crystal, space group, case, functional, remark, result
perovskite SrZrO₃ with 1 substitutional Ga_Zr and 1 interstitial H in 8 formula units, -, "minimum-energy configuration among those examined, symmetry P1, at zero applied stress", LDA, not checked against measurements, calculated energy band gap 3.79 eV
Se-doped cubic BN (F-43m) with 6.25% of the N sites substituted (5.3×10²¹ cm⁻³), -, "neutral dopants arranged periodically, fixed undoped r2SCAN cell, without spin-orbit interaction", TASK on r2SCAN geometries, not checked against measurements, "band velocity at E_F normalised to the undoped value after correction for band folding by the dopant array 1; Bloch spectral weight of the unfolded band at the Fermi level E_F 84 %; Se character of the band at the Fermi surface 11 %; Fermi-surface band character from the original atom on the dopant site, before substitution 2.1 %"
a-GeO₂, -, "one He atom, at one cell's bottleneck, in a ring of 7 Ge and 7 O atoms, centred 1.95 Å from the nearest atom of the undisturbed glass, closest contact He to O 2.32 Å", r2SCAN+rVV10, a learned potential made the glass, hopping distance for the barrier crossing 4.4 Å; maximum host-atom displacement between the endpoints of the migration step 0.2 Å; ΔE‡ for that one hop from the shallower to the deeper site (coarser settings) 0.08 eV; saddle-point energy of that single hop relative to its lower-energy endpoint (lower-precision settings) 0.46 eV
near-interfacial interstitial C in a stack of nitrided SiO₂ on the polar faces of 4H-SiC, -, "2.2 Å into the amorphous SiO2 from interface 2, the C face, (000-1), of 4H-SiC against nitrided SiO2, bonded to 1 O + 1 Si at charge +2, bonded to 1 O + 2 Si at charge -2", HSE, one site in one model; a metastable level; includes a wider rearrangement of the stack; not converged with the cell's size; this method missed its lab check; includes rebonding, E_opt(+2 → +1) above E_V of 4H-SiC 2.84 eV; E_relax after vertical transition (+2 → +1) 1.31 eV; configuration coordinate displacement ΔQ for the +2/+1 transition 7.7 amu^½ Å
"one Sc atom on a free-standing 1H-MoSe₂ sheet with a MoSe3 vacancy complex cut from the top side, three Se neighbours of the missing Mo being absent", -, landing site when arriving from above, r2SCAN+rVV10, -, "Hirshfeld spin population of Sc, N↑ − N↓ 0.15 μB; distance of closest approach between Sc and Se atoms 2.58 Å; distance of closest approach between Sc and Mo atoms 2.82 Å"
(011̄2) surface of α-AlF₃ at its hexacoordinate site, -, "reaction Al* + 3 F* + 3 Htfac(g) → Al vacancy + Al(tfac)3(g) + 3 HF(g) (tfac = trifluoroacetylacetonate) at a top Al atom (originally bonded to 6 F), 1.92 nm^2 surface supercell", HSE06-D3(BJ)//r2SCAN+rVV10, r2SCAN+rVV10 missed its lab check on which materials etch, energy of the overall reaction per atom removed 4.00 eV
homogeneous gas-phase protolytic reaction between SiBr(OH)₃ and H₂O producing Si(OH)₄ and HBr, -, -, ωB97X-D3(BJ), -, reacting Si-Br bond length in reactant 1 2.22 Å; Mayer bond order in reactant 1 of the Si–Br bond involved in the reaction 1.10; Hirshfeld charge of Si in the first reactant 0.51 e; internuclear distance of the reacting H–O bond in the second reactant 0.96 Å; Mayer's bond order for the reacting hydrogen-oxygen bond in the second-listed reactant 1.00
B4 zinc monoxide, -, "sodium–nitrogen complex (Na_Zn–N_O), charge -1, spin 1/2, about C3v symmetry, nucleus: Na with 3 O at 2.16 to 2.17 Å and 1 N at 2.30 Å, part of the defect, 2.3 Å from the atom with the most spin", r2SCAN on HSE06 geometries, the isotropic part lacks core polarization, isotropic part of the sodium-23 hyperfine tensor 31.6 MHz; anisotropic ²³Na hyperfine constant b (A∥ = a + 2b) 9.02 MHz
monoclinic zirconium(IV) oxide, -, "vacancy–niobium complex (Va_O–Nb_Zr), charge 0, spin 1/2, on the O site with 4 Zr at a mean 2.21 Å, about C1 symmetry, nucleus: Zr with 7 O at 2.05 to 2.28 Å, 3.41 Å from the atom with the most spin", DD-PBE0 on HSE06 geometries, not checked against measurements, ⁹¹Zr nuclear quadrupole coupling constant (NQCC) -23.5 MHz
amorphous indium-zinc oxide (1:2 In:Zn), -, "Zn atom (bonded to 5 O; 2.45 Å from the defect) at interstitial H (charge +1; as a hydroxyl; nearest metals Zn at 2.5 Å, Zn at 2.6 Å, Zn at 2.6 Å, Zn at 2.7 Å and Zn at 2.9 Å)", LAK on r2SCAN geometries, such values missed their lab check; a learned potential made the glass, ⁶⁷Zn quadrupolar coupling constant C_Q -23.6 MHz
(0001) face of bare cobalt, -, "ordered monolayer of the alkyne C20H38 (R-C≡CH → RCC* + ½ H2, R = octadecyl), grafting density 5.44 molecules/nm², 2 per simulation cell", rev-vdW-DF2, not checked against measurements, SAM formation energy per molecule vs the unfunctionalized surface and gas-phase precursor (negative if exothermic) -3.34 eV; area-normalized reaction energy with respect to the uncoated substrate and the vapor (negative values favorable) -18.2 eV/nm²; bare-surface work function Φ_0 5.23 eV
uncoated hexagonal La₂O₃ (0001), -, "ordered monolayer of the amine C10H6F17N (R-NH2 → RNH2*, R = 1H,1H,2H,2H-perfluorodecyl), grafting density 3.74 molecules/nm², 2 per simulation cell", rev-vdW-DF2, -, "number of gauche torsions along the tails, N_g 0 per cell; ⟨N_bonds⟩ (molecule–surface) 1 per molecule; mean d(N_mol–La_surf) 2.75 Å"
amorphous gallium-zinc oxide (5:1 Ga:Zn), -, "O atom (bonded to 2 Ga and 1 Zn; to 3 Ga without the defect; 3.93 Å from the defect) at interstitial H (charge -1; as H on metal; nearest metals Zn at 1.7 Å, Ga at 1.7 Å, Zn at 2.5 Å, Ga at 2.9 Å and Ga at 3.1 Å)", HSE06 on r2SCAN geometries, "such values missed their lab check; a learned potential made the glass; usually not the lowest form at this charge; the sign means little, as η is near 1", oxygen-17 quadrupolar coupling C_Q -3.83 MHz
β-trisilicon tetranitride, -, "substitutional mercury on the silicon site (Hg_Si), defect charge +1, electron spin 3/2, point symmetry ~C1", DD-PBE0 on HSE06 geometries, the ground state is unsure, total spin-up minus spin-down population of the Hg atoms 0.13 electrons; total spin-up minus spin-down population of the N atoms 2.86 electrons; total spin-up minus spin-down population of the Si atoms 0.00 electrons
HfSiO₄ (hafnium(IV) silicate), I4₁/amd, "fluorine–boron complex (F_O–B_Si), charge +1, spin 1/2, about Cs symmetry, nucleus: Hf with 8 O at 2.10 to 2.31 Å, 4.01 Å from the atom with the most spin", DD-PBE0 on HSE06 geometries, -, Voronoi spin population of the atom 0.001 electrons
CuAu-ordered GaAlAs2, P-4m2, "Co on Ga's site, an ordered alloy", DD-RSH-CAM, may be too deep; less sure for a partly filled d or f shell; this method missed its lab check, acceptor ionization energy (0/-) 0.23 eV; (0/-) acceptor level below the conduction band 1.78 eV
Hf₀.₅Zr₀.₅O₂/SiO₂ (IL)/Si(001), -, "O atom (bonded to 1 H at 0.97 Å, 1 Si at 1.69 Å and 1 Zr at 2.21 Å; bonded to the added H; 0.6 Å into the amorphous SiO2 from the SiO2/Hf0.5Zr0.5O2 interface nearest the channel's lower face) at interstitial H (charge +1; 1.2 Å into the amorphous SiO2 from the SiO2/Hf0.5Zr0.5O2 interface nearest the channel's lower face) in a stack", PBEsol ΔSCF on HSE06 geometries, "atoms' shifts narrowly missed their lab check; one small model of the interface; a final state kept from drawing electrons into an empty level; without the defect, a final state kept from drawing electrons into an empty level", "ΔBE (O 1s, same atom, with defect minus without) 3.08 eV; initial-state O 1s binding energy shift relative to the same atom in the defect-free structure 2.37 eV; final-state relaxation contribution to the O 1s BE shift vs. the same atom with no defect 0.71 eV"
rock-salt ZnO co-doped with 8.33 at.% Na and 8.33 at.% Sc (cation basis), -, "fully relaxed, single Zn₄₀Na₄Sc₄O₄₈ SQS", r2SCAN+rVV10, -, effective number of nearest neighbors of Zn 5.9; average bond length of Zn 2.130 Å; effective number of nearest neighbors of Sc 5.9; average bond length of Sc 2.109 Å; effective number of nearest neighbors of Na 6.0; average bond length of Na 2.266 Å
rutile TiO2, P42/mnm, "Ga on Ti's site next to interstitial H, charge 0, atom: O with 1 H at 0.98 Å, 1 Ga at 2.03 Å and 2 Ti at 2.13 to 2.14 Å, 1.0 Å from the defect", r²SCAN, -, ground-state q_Bader(O) -1.30 e; O Bader charge variation ΔQ with respect to the perfect lattice -0.13 e
AlH(CH₃)₂* dissociation to Al(CH₃)₂* and H* on the Al/Ir-terminated IrAl(110) surface at a preadsorbed CH₃ coverage of 7.8 nm⁻², -, cell cross-section 1.02 nm^2, harmonic transition-state theory on optB88-vdW//rev-vdW-DF2, "the same calculation in rev-vdW-DF2 missed its lab check on clean surfaces' barriers; an adsorbed state may be short-lived; the surface itself rearranges; the layer rearranges into a higher form than its reference, and a lower one may exist", "log10 k_fwd (s⁻¹) at 200 °C -1.0; log10 k_fwd (s⁻¹) at 300 °C 1.1; log10 k_fwd (s⁻¹) at 400 °C 2.5; log10 of the reverse rate constant in s⁻¹ at 300 °C, per site at unit coverages 1.1"
unsupported 8-cation-layer (011) slab cleaved from ferroelectric o-HfO₂ (Pca21), -, "polar along c, each face carrying 1 × 2 Cl in place of 1 O per 37 Å²", r2SCAN on r2SCAN+rVV10 geometries, not checked against measurements; includes the effect of the field from its faces' net charge; the bare film is only metastable; it may have no barrier to the lower form; only metastable, "ΔE_rxn per O exchanged for 2 Cl (clean-slab reference, HCl consumed, H₂O formed, negative if favored) -2.336 eV"
Σ7(321)[1̄11] symmetric tilt GB of CsCl-type RuAl with Ni replacing Al, -, 1.0 solute atoms/nm², r²SCAN, not checked against measurements, "segregation energy relative to the equivalent site in bulk RuAl (negative if bound), most stable site -0.27 eV"
cubic Y2O3, Ia-3, "Bi on Y's site, charge -1, spin 1/2, on the Y site with 6 O at a mean 2.28 Å, about C3 symmetry, nucleus: Y with 6 O at 2.24 to 2.34 Å, 3.74 Å from the atom with the most spin, mean of 3 alike", PBEsol on HSE06 geometries, this charge is never the stable one, Voronoi spin population of the atom 0.033 electrons
flat-held layered hexagonal AlN containing P substituents on 2.08% of anion sites, -, unstrained Al₄₈PN₄₇ supercell, r2SCAN+rVV10, not checked against measurements, relative energy with respect to the wurtzite phase 243.7 meV per formula unit
bare α-Al2O3(0001), -, "reaction SiH4 → SiH3* + H* (dissociative adsorption), slab area 1.37 nm² per cell", HSE06-D3(BJ)//r2SCAN+rVV10, not checked against measurements, "E_ads before reaction (negative = bound) -0.64 eV; reaction energy from the separated reactants to the product, at the best site found -1.17 eV"
C on O's site with added H near the interface of amorphous SiO2 on amorphous InGaZnO4, -, 2.5 Å into the amorphous InGaZnO4 from interface 2, HISS, one site in one model; one charge is only metastable; the glass itself may hold the carrier; the passivant doesn't stay bonded at the defect; includes a wider rearrangement of the stack; an unsure charge correction; its depth differs with its charge; the same calculation in HSE06 missed its lab check, thermodynamic charge-state transition energy (+5/+4) measured from the valence band top of amorphous InGaZnO₄ 4.10 eV
amorphous indium-gallium oxide (2:1 In:Ga), -, "O atom (bonded to 3 In and 1 Ga; 3.61 Å from the defect) at interstitial H (charge +1; as a hydroxyl; nearest metals Ga at 2.4 Å, In at 2.6 Å, Ga at 2.9 Å, In at 2.9 Å and In at 3.1 Å)", r²SCAN, "not checked against measurements; a learned potential made the glass; without the cell's charged background, about 0.2 eV higher per unit of positive charge; with the core hole its sign may differ", initial-state contribution to the O 1s binding energy shift from the average over O atoms in the defect-free film 0.52 eV; defect-induced initial-state shift in the O 1s binding energy of the same atom 0.34 eV
"diamond(001)-2×1, otherwise covered with H", -, "reaction SiH3* → SiH2* + H* (decomposition of an adsorbed fragment; the group's H moves to a surface C atom that is bonded to its site) at the two atoms of one dimer (C-SiH3 and bare C), periodic surface cell, 1.01 nm²", r2SCAN+rVV10, -, ZPE correction to E_a -0.08 eV; zero-point vibrational energy (ZPVE) correction to the reaction energy 0.08 eV
(2×1)-reconstructed Si(100) surface with each dimer atom capped by a single H, -, "etch step (*Si)2(*SiH)SnH + H2O2(g) → (*Si)2SnH(OH) + *SiH(OH) (H2O2 breaking the Sn-Si dimer bond; Sn in place of the reacting Si atom), supercell cross-section 1.18 nm²", r2SCAN+rVV10, -, new Sn-O bond length in the product 2.09 Å; new Si-O bond length in the product 1.68 Å
"silicon-doped diamond (Fd-3m, 1.56% of C sites substituted, 2.8×10²¹ cm⁻³)", -, "neutral dopants arranged periodically, fixed undoped r2SCAN cell, without spin-orbit interaction", LAK on r2SCAN geometries, not checked against measurements, electron–dopant scattering potential (rms matrix element × cell volume) for states 0.88 Å⁻¹ apart and 0.00 eV from the band edge 25 eV Å³
AlBrI* → AlBr* + I* over the clean Al-terminated D023-ZrAl₃(110) surface, -, -, rev-vdW-DF2, this method puts whole depositions too far uphill, energy of reaction with all species adsorbed separately 0.06 eV
O vacancy near the interface of monoclinic-phase ZrO₂(001) on an amorphous SiO₂ layer, -, "m-ZrO₂, d = 0.5 Å from interface 2, site with 1 Si and 2 Zr neighbours", HSE, one site in one model, total spin magnetic moment (q = +2) 0.00 μB; closest Si···Zr approach across the vacancy at charge state +2 3.68 Å